DFT results

DFT-LDA predicts that WSnS3Se (Pmm2) has an average DOS within approximately ±0.4 eV of the Fermi level of 0.387 states/eV per atom. r2SCAN meta-GGA gives a Zn_{Cu} (q = 0) center (site 3 of 3) in Pt2Cu5Zn (Pbam) (supercell of 32 atoms) an average DOS within approximately ±0.4 eV of the Fermi level of 0.223 states/eV per atom. HSE06 hybrid DFT gives Ti2MoRu (P4/mmm) an average DOS within approximately ±0.4 eV of the Fermi level of 0.704 states/eV per atom. rVV10 predicts that MgTa3B8 (P6/mmm) has an average DOS within approximately ±0.4 eV of the Fermi level of 0.237 states/eV per atom. r2SCAN meta-GGA predicts that Y substituting for Ti in gamma-TiAl (P4/mmm) (1 in 16) has an average DOS within approximately ±0.4 eV of the Fermi level of 0.818 states/eV per atom. MS-B86bl gives a Ba_{Ca} (q = 0) center in BaSr4Ca4 (I4/mmm) (supercell of 27 atoms) an average DOS within approximately ±0.4 eV of the Fermi level of 1.217 states/eV per atom. OFR2 gives a He_{i} (q = 0) center in Nb2AlSb3 (P-4m2) (supercell of 24 atoms) an average DOS within approximately ±0.4 eV of the Fermi level of 0.272 states/eV per atom. HISS gives Zn substituting for Cu in SrAuCuSi2 (I-4m2) (1 in 5) an average DOS within approximately ±0.4 eV of the Fermi level of 0.236 states/eV per atom. HSE06 hybrid DFT predicts that a Mn_{Si} center in A15 trimolybdenum silicide (1 out of 8) has an average DOS within approximately ±0.4 eV of the Fermi level of 0.395 states/eV per atom, a spin polarization near the Fermi level of 0.34 %, a total spin magnetic moment of the cell of 4.062 μB and a max. atomic spin moment ms of 3.969 μB. rev-vdW-DF2 gives TaW3Se8 (Pmm2) an average DOS within approximately ±0.4 eV of the Fermi level of 0.318 states/eV per atom. DFT (PBEsol) gives a Mg_{Y} (q = 0) center in MgY2Cu2 (P4/mbm) (supercell of 30 atoms) an average DOS within approximately ±0.4 eV of the Fermi level of 0.828 states/eV per atom. r2SCAN meta-GGA predicts that a Rh_{Ir} (q = 0) center in Ti4IrRh (P4/mmm) (supercell of 24 atoms) has an average DOS within approximately ±0.4 eV of the Fermi level of 0.535 states/eV per atom. DFT (PBEsol) gives an Ir_{Pd} (q = 0) center in IrRhPd (P-3m1) (supercell of 54 atoms) an average DOS within approximately ±0.4 eV of the Fermi level of 1.230 states/eV per atom. r2SCAN meta-GGA gives a Zn_{Mg} center (5-fold site) in Mg5Si3 (I4/mcm) (1 out of 40) (remark: doubtful: the cells may differ in a second way, such as a distortion that only some of them made, so their differences needn't come from the stated change) an average DOS within approximately ±0.4 eV of the Fermi level of 0.284 states/eV per atom. HSE06 hybrid DFT predicts that a Sn_{Zr} center in Zr2S (P6_3/mmc) (1 out of 16) has an average DOS within approximately ±0.4 eV of the Fermi level of 0.334 states/eV per atom. r2SCAN meta-GGA predicts that a V_{Sr} (q = 0) center (14-fold site) in Sr3Ga8 (P-1) (supercell of 44 atoms) has an average DOS within approximately ±0.4 eV of the Fermi level of 0.376 states/eV per atom. HISS gives D019 MoCo3 (P63/mmc) an average DOS within approximately ±0.4 eV of the Fermi level of 0.506 states/eV per atom, a spin polarization near the Fermi level of -1.15 % and a max. atomic spin moment ms of 2.066 μB. HSE06 hybrid DFT predicts that Ti2TaSb (P4_2/mmc) has an average DOS within approximately ±0.4 eV of the Fermi level of 1.026 states/eV per atom. DFT (PBEsol) gives a Vac_{N} (q = 0) center (next to 6 Ta) in Ta3V2CN4 (P-6m2) (supercell of 40 atoms) an average DOS within approximately ±0.4 eV of the Fermi level of 0.377 states/eV per atom. AM05 gives a neutral Zn-on-Au antisite in RhAu2Zn3 (P4/mmm) (24-atom cell) an average DOS within approximately ±0.4 eV of the Fermi level of 0.275 states/eV per atom. r2SCAN meta-GGA gives a Zn_{Pt} center (next to 4 Mg and 8 Pt) in MgPt6Ga (P4/mmm) (1 out of 24) an average DOS within approximately ±0.4 eV of the Fermi level of 0.609 states/eV per atom. r2SCAN meta-GGA predicts that a Nb_{Mo} center (site 3 of 3) in WMo6 (I4/mmm) (16.7% Nb substitution) has an average DOS within approximately ±0.4 eV of the Fermi level of 0.491 states/eV per atom. HSE06 hybrid DFT gives a neutral Hf-on-S antisite (next to 3 Hf and 3 Sc) in Sc3HfC2S2 (P3m1) (32-atom cell) an average DOS within approximately ±0.4 eV of the Fermi level of 0.220 states/eV per atom. PBEsol+SOC gives LaRh6Ge4 (P-6m2) an average DOS within approximately ±0.4 eV of the Fermi level of 0.412 states/eV per atom.